Simulation summary

When In migration by the vacancy mechanism in Ti2AlN (P63/mmc) (on Al's site, paired with a vacancy of Al) is calculated with PBEsol on r²SCAN geometries (remark: not checked against measurements; activation energies built on it missed their lab check), the migration barrier (within the (001) plane) is 0.75 eV and the top of the highest hop in which the guest moves (above the lowest guest-vacancy pair) is 0.66 eV.

When diffusion of the pair of substitutional S and a vacancy on Al sites in bulk CsCl-type RuAl is calculated with RPBE (remark: not checked against measurements; the defect's lowest form includes an antisite, and might come apart; not relaxed in its magnetic state), the migration barrier is 2.96 eV.

When V migration by the vacancy mechanism in AuAl2 (Fm-3m) (on Al's site, paired with a vacancy of Al) is calculated with RPBE on r²SCAN geometries (remark: not checked against measurements; activation energies built on it missed their lab check), the migration barrier (in all three dimensions) is 1.17 eV and the top of the highest hop in which the guest moves (above the lowest guest-vacancy pair) is 1.17 eV.

When diffusion of the pair of substitutional Sn and a vacancy on Si sites along the coincidence interface of tetragonal MoSi2(110) with Ti-terminated TiN(111) (commensurate 4:9 interface supercell, rotated 0.1°, TiN strained 0.9%/0.6%) is calculated with DFT-PBEsol (remark: the same calculation in r2SCAN missed its lab check; an idealized interface), the migration barrier (along [-111]) is 2.61 eV, the migration barrier (in the plane, perpendicular to [-111]) is 2.61 eV and the migration barrier in the easiest direction minus the bulk's is 1.74 eV.